Compound; Symmetry; System; lab value; Theory; Remark; Result
lutetium copper cobalt arsenide LuCuCoAs2; F222; -; -; SOGGA; -; density of electronic states g(E) within roughly 0.4 eV on either side of the Fermi level 0.518 states/eV per atom
Ca-La-Bi compound CaLa2Bi9; P4/mmm; -; -; r²SCAN+D3(BJ); -; density of electronic states g(E) within roughly 0.4 eV on either side of the Fermi level 0.539 states/eV per atom
MnFe8; I4/mmm; -; -; r2SCAN; -; "density of electronic states g(E) within roughly 0.2 eV on either side of the Fermi level 0.490 states/eV per atom; spin polarization ratio near the Fermi energy 5.64 %; largest single-site spin moment (m_max) 2.530 μ_B"
Rb3NbSeTe3; R3m; neutral Nb vacancy (VNb), 32-atom simulation cell, with respect to the elemental phases; -; PET-OMat-S (machine-learned potential); -; formation energy E_f 2.74 eV
Sc-Zr-Fe compound ScZr2Fe; P4mm; Ta substituting for Zr (TaZr) (13-fold site), substituted fraction x = 1/16; -; PBEsol; -; density of electronic states g(E) within roughly 0.4 eV on either side of the Fermi level 1.045 states/eV per atom
francium copper oxide FrCuO; Cmcm; (100) surface, 9.1 Å thin film; -; r²SCAN+D4; -; surface energy σ 0.31 J/m^2
SiC; Amm2; (010) surface, 12.6 Å film; SiC (phase not stated): mean surface energy = 2.8 J/m² (ceramic); PBEsol+D3; doubtful: it includes the strain energy of another functional's geometry; surface energy σ 2.67 J/m^2
Sr-Ca compound Sr8Ca; I4/mmm; (001) surface, 11.8 Å thin film; -; BLYP; -; surface energy σ 0.42 J/m^2
gadolinium iron boride GdFe2B2; I4/mmm; -; -; r2SCAN; -; average volume per atom 12.5 Å³ per atom
Rh4BiP3S4; R3; -; -; WC; doubtful: it includes the strain energy of another functional's geometry; mixing energy relative to RhBiS and RhPS in the P213 structure 88.39 meV/atom
Ni2Ge3O8; C2/m; -; -; HSE06; -; "lattice constant a 9.636 Å; b-axis length 5.693 Å; lattice parameter c 4.887 Å; density 5.795 g/cm^3; mean nearest-neighbor separation 1.883 Å; conventional unit-cell parameter β 98.03 deg"
lanthanum yttrium lutetium oxide La3Y2LuO9; P3m1; -; -; PBEsol; -; "C13 54.86 GPa; C33 338.0 GPa; C44 29.06 GPa; Voigt-Reuss-Hill Poisson ratio ν_VRH 0.341"
Cr-Fe-Pd compound CrFe2Pd8; C2/m; (100) surface, 13.2 Å thin film; -; PBEsol; not the ground state; E_vac − EF 4.47 eV
strontium magnesium antimonide Sr2MgSb2; Cmc21; (110) surface, 9.2 Å thin film; -; HSE06; -; VBM depth below vacuum 3.36 eV
Ca-Ir-In compound CaIr2In7; I4/mmm; (100) surface, 9.1 Å thin film; -; optB88-vdW; -; calculated bandgap 0.00 eV
La8As5P; I-4; -; -; MS0; -; density of electronic states g(E) within roughly 0.4 eV on either side of the Fermi level 0.824 states/eV per atom